DFT results

| formula | space group | theory | net moment [μB/atom] |
|---|---|---|---|
| KGaSi | P6_3/mmc | r2SCAN+rVV10 | 0.00 |